Calculated properties

Crystal, Space group, Case, Functional, Atomic volume [Å³/atom]
Pt3Mo, Pm-3m, -, MEAM (force field), 14.8
Zr4C2PSe, P-6m2, -, MACE-MPA-0 (machine-learned potential), 16.1
TiMoNiCo5, Pmm2, -, PET-OMat-S (machine-learned potential), 11.7
PbAg2S3, Cmc21, -, PET-OMat-S (machine-learned potential), 26.0
In2Te, Cmcm, -, DFT-PBEsol, 29.4
Bi2Ti3ScP2, P3m1, "P3m1-ordered, unlike-pair fraction 24%", DFT-PBEsol, 19.1
Al2CoSr2O6, C2/m, -, DFT-r2SCAN, 13.4
HfV4SiN2, P-6m2, -, HSE12s, 11.8